Simulation summary

crystal & space group & case & functional & remark & result \\
\hline
MnBi$_2$Se$_2$Te$_2$ & R-3m & isolated sheet, 1-layer-thick film & PET-OMat-S+D3(BJ) (machine-learned potential) & - & formation energy per atom -0.22 eV per atom \\
PdNiGeSi & P21 & (001) surface, 16.7 Å film & PET-OMat-S (machine-learned potential) & doubtful: the cells may differ in a second way, such as a distortion that only some of them made, so their differences needn't come from the stated change & surface energy 0.83 J/m2 \\
Co$_2$RhIr & Pmm2 & - & PET-OMat-S (machine-learned potential) & - & formation energy per atom 0.02 eV per atom \\
Mg$_2$Zn$_4$S$_3$Te$_3$ & Cm & Ga$_\text{Zn}$ (next to 1 S and 3 Te), 1 of 12 replaced & r2SCAN & - & cell parameter a 7.219 Å; b-axis lattice constant 12.50 Å; cell parameter along the c axis 6.778 Å; average bond length at the dopant site (4 nearest neighbors) 2.534 Å; relative change in mean atomic volume 1.110 % \\
MoN & P63/mmc & (10-10) surface, 7.4 Å film & PBE & - & density of states N(E) averaged over approximately E$_F$ ± 0.2 eV 0.634 states/eV per atom \\
BaSrMnSnO$_6$ & P3m1 & - & AM05+U & - & V/N 14.9 Å³ per atom \\
InTe & R3m & isolated sheet, 3 ML & PBE+D3(BJ) & doubtful & E$_{vac}$ − E$_{CBM}$ 4.13 eV \\
SnGe & R-3m & - & PBE & - & formation energy per atom 0.03 eV per atom \\